Calculated properties

Within r²SCAN, Cu on Zn's site next to S on O's site in wurtzite ZnO (P63mc) (charge +2, C1 symmetry, local vibrational mode: the 3rd highest of 3 found about its light atoms, mostly of atoms other than the defect's S, in a phonon gap) (remark: its lab check passed, but had no case like this) is found to have a harmonic isotope shift for ³²S → ³⁴S at the S atom of the defect of -0.8 1/cm and a harmonic isotopic shift on replacing ¹⁶O with ¹⁸O at a site 1.66 Å from the defect's S of -9.1 1/cm. A surface N atom (bonded to 3 Al, and to Al of the adsorbate; 1.8 Å below the adsorbate-free surface's top heavy atom) beside the adsorbed product of the step N-AlMe(OiPr)* + N2H4 → N-Al(OiPr)(NHNH2)* + CH4 (earlier: AlMe2(OiPr) monomer binds at N-H and loses Me as CH4) on AlN(10-10) slab with each top Al terminated by a single NH$_{2}$ and each top N by a single H (adsorbate coverage of 1.08 per nm²) was studied in r2SCAN ΔSCF on r2SCAN+rVV10 geometries (remark: its lab check passed, but had no case like this; the product may have lower forms), where its binding energy E$_{b}$ of the nitrogen 1s level with respect to the vacuum level of the surface without adsorbates (calibrated to one measured line) equals 400.62 eV, its ΔE$_{B}$(N 1s) relative to the substrate line equals -0.24 eV, its N 1s initial-state shift vs. the substrate line equals -0.41 eV and its N 1s XPS shift due to final-state effects, measured from the substrate's own peak equals 0.17 eV. the aqueous cleavage of the Sn-O bond of SnF3-OSn(OH)3 (a cluster model of SnO2) by H2O2 (keeping its O-O bond) (3 further explicit waters, etchant at 1 mol/L, a path on which the metal first binds the new group) was studied in LC-ωPBE-D3(BJ)/SMD//B3LYP-D4 (remark: this method missed its lab check; includes the metal's uptake of water; the metal may hold too few waters; forms with a further bridge, which can be much lower, were left out), where its G(reactant complex) − G(separated reactants) at 25 °C equals -136.5 kJ mol⁻¹, its Gibbs free energy of the first transition state (Sn-O bond formation) relative to the separated reactants at 25 °C equals -91.6 kJ mol⁻¹, its G(first intermediate) − G(separated reactants) at 25 °C (intermediate with the bond intact and a new non-water group on the metal) equals -117.7 kJ mol⁻¹, its Gibbs free energy change from the isolated reactants to the second transition state (involving 2 H transfers) at 25 °C equals -88.3 kJ mol⁻¹, its free energy of intermediate 2, with the bond unbroken and a new non-aqua ligand on the metal centre, relative to the isolated reactants at 25 °C equals -142.6 kJ mol⁻¹ and its TS3 free energy vs. free reactants (Sn-O bond rupture, 25 °C) equals -87.2 kJ mol⁻¹. Within HSE06, Sn on Zn's site in zinc-blende ZnSe (F-43m) (net spin 1 μB at charge +1 and 0 μB at charge 0) (remark: such values missed their lab check) is found to have an E$_{rel}$ (q = +1, from the q = 0 geometry) of 0.40 eV, a S$_{HR}$ in charge state +1, from the geometry of charge state 0 of 21, an effective harmonic phonon energy of the q = +1 potential energy curve in the +1/0 configuration coordinate diagram of 18 meV, an E$_{rel}$ (q = 0, from the q = +1 geometry) of 0.43 eV, a S$_{HR}$ in charge state 0, from the geometry of charge state +1 of 22 and an effective harmonic phonon energy of the q = 0 potential energy curve in the +1/0 configuration coordinate diagram of 18 meV. Within PBEsol, the band of the antisymmetric Si-H stretch of SiH2 bonded to two Ge (one mode per cell) at the reacting site before the step SiH2* → Si* + H2(g) (bridging the two atoms of one dimer (Ge and Ge)) on otherwise H-covered Si(001)-2×1, with its top layer of Ge (supercell cross-section 2.4 nm²) (remark: not checked against measurements; rough, from few k-points) is found to have a sum of the two in-plane components of the infrared intensity per cell of 96 km/mol. Within a mean-field microkinetic model on r2SCAN+rVV10//rev-vdW-DF2 (worse than guessing on published processes), thermal ALD of RuAl on Al/Ru-terminated RuAl(110) from Ru(chd)(CO)3, then AlH3(N(CH3)3) (doses: 10 Pa for 2 s then 100 Pa for 10 s, with 5 s purges, chd: 1,3-cyclohexadiene) (remark: this model missed its lab check; growth from the precursor alone may be false; the model has no sink for the precursor's carbon, so any that stays limits growth; the slab's lower magnetic state isn't used; the cycles deposit an excess of the co-reactant's metal, with solid C favoured; the co-reactant alone keeps depositing its own metal) is found to have a net Al GPC at 400 °C of 1.1e+07 atoms/nm² and a net Ru GPC at 400 °C of 0.00 atoms/nm². Within HSE06, C on O's site next to Nb on Zr's site in monoclinic ZrO2 (P21/c) (charge 0, spin 1/2, on the O site with 4 Zr at a mean 2.21 Å, about C1 symmetry, nucleus: Zr with 6 O at 2.04 to 2.32 Å and 1 C at 2.27 Å, 2.27 Å from the atom with the most spin) (remark: hardly checked against measurements for such a metal; this charge is never the stable one; the isotropic part lacks core polarization) is found to have a ⁹¹Zr dipolar hyperfine term T (A∥ = a$_{iso}$ + 2T) of -5.34 MHz. Within rev-vdW-DF2 with HSE06 band edges, Co on Al's site in Al7BN8 (Cm) (an ordered alloy, on the 4b site with 4 N neighbours at a mean 1.90 Å, with the pure elements as reservoirs) (remark: not checked against measurements) is found to have a defect formation energy with E$_{F}$ halfway between the VBM and CBM of 4.68 eV and a favored charge state for the Fermi level at the gap center of -1 e. The band of the bend of OH bonded to Si (mixed with the Si-O stretch of OH bonded to Si; motion of the slab's own bonds; the lower in wavenumber of 2 such; one mode per cell) on OH-terminated α-cristobalite SiO$_{2}$(101) with 4.9 single Si-OH groups per nm² (supercell cross-section 1.6 nm²) was studied in HSE06-D3(BJ) (remark: not checked against measurements), where its IR intensity per cell with the field normal to the surface equals 780 km/mol. Within r²SCAN, a vacancy of Si in ZrSiO4 (I41/amd) (net spin 0 μB at charge -2 and 1 μB at charge -3, in a metastable form at charge -3) (remark: one charge is never the lowest (negative U); such energies were too low in their lab check) is found to have a vertical excitation energy from the defect level to the CBM, initial charge state -3 of 1.32 eV and a vertical emission energy for radiative hole capture at charge state -3 of 3.91 eV. Within r2SCAN-D4//rev-vdW-DF2, the sublimation Ga2(C5H4N)2(Me)4(s) → Ga2(C5H4N)2(Me)4(g) (C5H4N has SMILES [c-]1ccccn1) (molecular crystal, space group C2/c, 4 formula units per primitive cell, an ordered model of a disordered crystal) (remark: the same calculation in rev-vdW-DF2 missed its lab check on differences between like compounds) is found to have a static sublimation energy without vibrational contributions of 117.8 kJ mol⁻¹, a latent heat of sublimation at 298 K of 113.5 kJ mol⁻¹ and a van der Waals (D4) contribution to the static-lattice sublimation energy of 77.2 kJ mol⁻¹. Within ωB97M-V//ωB97X-D3(BJ), the gas-phase dissociation Zr(tBu)(OMe)3⁺ → Zr(tBu)(OMe)2 + OCH3⁺ (rearranged) (remark: not checked against measurements) is found to have an energy of dissociation at 0 K of 5.39 eV. Within rev-vdW-DF2, the reaction Ti(CH3CH(CH3)O)4(g) + Al(C2H5)3(g) → TiAl(s) + 15/4 CH3CH(CH3)OH(g) + 1/4 CH3CHCH2(g) + 23/8 C2H4(g) + 1/4 CO(g) (remark: this method missed its lab check, putting depositions too far uphill) is found to have a reaction energy (electronic) of 6.69 eV, a Δ$_{r}$G at 200 °C, p$_{i}$ = 1 bar for every gas of 2.93 eV, a Δ$_{r}$G at 300 °C, p$_{i}$ = 1 bar for every gas of 2.20 eV and a Δ$_{r}$G at 400 °C, p$_{i}$ = 1 bar for every gas of 1.49 eV. The Cl-F pair (Cl off-centre on a vacant Ru site and F off-centre on a vacant Ru site) in ruthenium metal (Ru) (#194) (supercell of 96 sites, Cl and F 2.56 Å apart on sites 2.65 Å apart, no host atom adjacent to both, 4 Ru around Cl, 3 Ru around F) was studied in PBEsol on rescaled r2SCAN geometries (remark: the same calculation in r2SCAN missed its lab check on indium's pairs in Cu and Ag; may include binding to the vacancies beside the guests), where its binding energy E$_{b}$ (positive values indicate an attractive interaction) equals 1.333 eV. an O vacancy near the interface of amorphous SiO$_{2}$ on one-layer MoS$_{2}$ (1.8 angstroms inside the SiO$_{2}$ (amorphous) from interface 1) was studied in HISS (remark: one site in one model; shallow levels aren't counted; includes a wider rearrangement of the stack), where its stable charge q (E$_{F}$ at the ML MoS$_{2}$ VBM) equals 2 e and its stable charge state with the Fermi level at the conduction band minimum of monolayer MoS$_{2}$ equals 0.00 e. $\mathrm{Mo_{In}}$-$\mathrm{Al_{In}}$ in cubic In$_{2}$O$_{3}$ (charge +2, spin 1/2, on the In site with 6 O at a mean 2.18 Å and the In site with 6 O at a mean 2.19 Å, about C1 symmetry, nucleus: Al with 5 O at 1.83 to 1.97 Å, part of the defect, 3.53 Å from the atom with the most spin) was studied in PBEsol on HSE06 geometries (remark: rough, as it's sensitive to the k-mesh; the isotropic part lacks core polarization), where its ²⁷Al isotropic hyperfine coupling constant equals 3.31 MHz and its axial part b of the aluminum-27 hyperfine interaction (A∥ = A$_{iso}$ + 2b) equals 0.46 MHz. Within RPBE on rescaled r2SCAN geometries, a freestanding (10-10) thin film (t = 1.8 nm) of Ni$_{2}$Al$_{3}$ (P-3m1) (16 atomic layers, Al-terminated on both sides, T = 300 K, transport along [0001]) (remark: not checked against measurements) is found to have a G$_{ball}$/W (ΔE$_{F}$ = -0.2 eV) of 9.37 G₀/nm, a G$_{ball}$/W (ΔE$_{F}$ = -0.1 eV) of 8.13 G₀/nm, a G$_{ball}$/W (ΔE$_{F}$ = +0.1 eV) of 8.26 G₀/nm and a G$_{ball}$/W (ΔE$_{F}$ = +0.2 eV) of 9.06 G₀/nm. the reaction SiH2Cl2* → SiH2Cl* + Cl* on Si-terminated PtSi(011) (axes b < a < c) precovered with 3.8 CH3 per nm² (cell cross-section 1.58 nm^2) was studied in harmonic transition-state theory on RPBE//rev-vdW-DF2 (remark: the reactant is unbound in this method, so this means little), where its log10 of the forward rate constant in s⁻¹ at 200 °C equals 3.8, its log10 of the forward rate constant in s⁻¹ at 300 °C equals 5.2 and its log10 of the forward rate constant in s⁻¹ at 400 °C equals 6.1. Within HSE06 on r2SCAN geometries, SiGe (F-43m) with V on 6.25% of the Ge sites (1.5×10²¹ cm⁻³) (ordered alloy, periodic array of neutral dopants, at the undoped r2SCAN lattice, no spin-orbit coupling) (remark: not checked against measurements; its carriers are neither clearly free nor bound) is found to have a relative valence-band velocity after folding correction, at a hole filling of one per dopant of 0.76, a retained spectral weight of the unfolded valence band at the energy corresponding to one hole per dopant of 64 %, a fraction of valence-band states on V at the Fermi energy set by one hole per dopant of 15 % and a pristine-crystal projected weight of the VB on the substituted atom at the level one hole per dopant would reach of 3.7 %. Within r2SCAN with semicore states, an O atom (bonded to 3 In at 2.05 to 2.16 Å) in amorphous In-Zn oxide (In:Zn = 2:1) (defect-free, quenched sample 8) (remark: such values missed their lab check; a learned potential made the glass) is found to have a ¹⁷O QCC (C_Q) of 6.02 MHz. Vacancy-mediated migration of iridium in TiC (Fm-3m) (substitutional on the Ti site, paired with V_Ti) was studied in RPBE on r2SCAN geometries (remark: not checked against measurements), where its E$_{b}$(solute–vacancy), with E$_{b}$ > 0 for attraction equals 0.83 eV. Within LAK on r2SCAN geometries, a Zn atom (bonded to 4 O; 3.98 Å from the defect) at an O vacancy with one H 4.3 Å away (charge +1; as H on metal; the missing O was bonded to 3 Ga and 1 Zn; the metals nearest to the vacant site are Ga at 2.1 Å, Zn at 2.2 Å, Ga at 2.4 Å, Ga at 2.5 Å and Ga at 3.1 Å) in underdense amorphous InGaZnO$_{4}$ of density 5.53 g/cm³ (remark: such values missed their lab check; a learned potential made the glass; the structure isn't a minimum in HSE06) is found to have a zinc-67 quadrupolar coupling C_Q of -27.2 MHz. tetragonal (P42/nmc) Hf0.5Zr0.5O2 with Ca on 3.12% of the cation sites and Ta on 6.25% of the cation sites (stress-free, one quasi-random Zr15Hf14Ta2CaO64 cell) was studied in r2SCAN+rVV10 (remark: this method missed its lab check; the tetragonal cell is distorted, and is tetragonal only on average), where its mean static k value at fixed strain equals 30.8, its lowest principal static dielectric constant at constant strain equals 23.0, its intermediate principal low-frequency dielectric constant at constant strain, ionic plus electronic equals 33.9 and its largest principal low-frequency dielectric constant, clamped (fixed strain) equals 35.3. RhCp/Rh(100) (cell cross-section 1.16 nm^2) was studied in rev-vdW-DF2, where its work function at an adsorbate density of 0.9 nm⁻² equals 4.57 eV, its Δq$_{Bader}$ per adsorbate (mean, negative for electron gain) at 0.9 nm⁻² equals -0.19 e, its work function at an adsorbate density of 1.7 nm⁻² equals 4.21 eV, its Δq$_{Bader}$ per adsorbate (mean, negative for electron gain) at 1.7 nm⁻² equals 0.14 e, its work function at an adsorbate density of 2.6 nm⁻² equals 3.78 eV and its Δq$_{Bader}$ per adsorbate (mean, negative for electron gain) at 2.6 nm⁻² equals 0.00 e. ZrO$_{2}$ in the polar orthorhombic Pca2_1 structure with N substituted on 1.56% and H on 1.56% of the anion sites (zero stress, Zr$_{32}$O$_{62}$NH supercell, homogeneous polarization switching via the tetragonal phase) was studied in PBEsol (remark: the same calculation in r2SCAN+rVV10 missed its lab check; real films switch at far lower fields), where its E$_{c}$,int from the path's maximum slope, forward direction equals 10.2 MV/cm and its backward-switching intrinsic E$_{c}$, from the steepest gradient of the energy–polarization path equals 9.7 MV/cm. Within r²SCAN, the (311) surface of MgAl2O4 (Fd-3m) (spinel structure, 14.6 Å slab, relaxed in the 1×1 cell, a cut that shares one atomic plane's atoms between the two sides, with O outermost on both sides, on one of the slab's two faces, for the Al atom 0.95 Å below the outermost atom) (remark: may depend on the slab's thickness) is found to have a z − z$_{bulk}$ (z along the outward surface normal) of -0.07 angstrom, a magnitude of the lateral shift from the unrelaxed bulk position of 0.15 angstrom, a q$_{Bader}$ of 2.49 e and a minimum Al-O distance of 1.832 angstrom. Within PBEsol on r2SCAN geometries, an Ni atom inserted into amorphous Al$_{3}$O$_{3}$N (E$_{F}$ = (E$_{VBM}$ + E$_{CBM}$)/2) (remark: not checked against measurements; a learned potential made the glass) is found to have a most stable charge state of 0.00 e. Within r2SCAN+rVV10//rev-vdW-DF2, the reaction Cu(cyclo[CCHCHCHCH])* → Cu* + cyclo[CCHCHCHCH]* on Al/Cu-terminated η2-CuAl(001) (axes b < c < a) (remark: this method puts whole depositions too far uphill) is found to have a reaction energy at infinite separation of the adsorbed species of 0.43 eV. Within r2SCAN+rVV10, one adsorbed Os atom on the bare (10-10) surface of GaN (remark: this method missed its lab check on metal adatoms; the adatom is only metastable, as it can enter the surface; the adatom is metastable, as it's lower once it enters or rearranges the surface; functionals disagree on its spin) is found to have an E$_{ads}$ (vs. isolated atom, negative = bound) of -3.329 eV. Within r²SCAN, an In atom (bonded to 6 O; 3.55 Å from the defect) at interstitial H (charge -1; as H on metal; nearest metals Zn at 1.6 Å, In at 2.0 Å, In at 2.7 Å, Ga at 3.1 Å and In at 3.4 Å) in amorphous In-Ga-Zn oxide (In:Ga:Zn = 3:1:1) (remark: such values missed their lab check, which had only other elements; a learned potential made the glass; usually not the lowest form at this charge) is found to have an indium-115 quadrupolar coupling C_Q of -198 MHz and a η (EFG) of 0.57. a free-standing (111) film of 5 cation layers cut from non-polar orthorhombic (Pbcn) HfO2 (indexed on a 4.9 × 5.7 × 5.2 Å cell, at -1.5% biaxial strain, bare) was studied in r2SCAN+rVV10 (remark: not checked against measurements; it may have no barrier to the lower form; only metastable), where its surface stress along the 7.04 Å cell edge (tensile positive) equals 7.09 N/m, its surface stress perpendicular to the 7.04 Å cell edge (tensile positive) equals 7.29 N/m and its absolute in-plane shear surface stress parallel to the 7.04 Å cell edge equals 2.45 N/m. a free-standing (111)-cut slab of CaF₂-type CeO$_{2}$ (Fm-3m) containing 5 cation planes (each surface carrying 3 added HCl per 51 Å²) was studied in r2SCAN+rVV10 (remark: not checked against measurements), where its surface stress along the 7.67 Å cell edge (tensile positive) equals -1.77 N/m, its surface stress perpendicular to the 7.67 Å cell edge (tensile positive) equals -3.11 N/m and its absolute in-plane shear surface stress parallel to the 7.67 Å cell edge equals 0.24 N/m.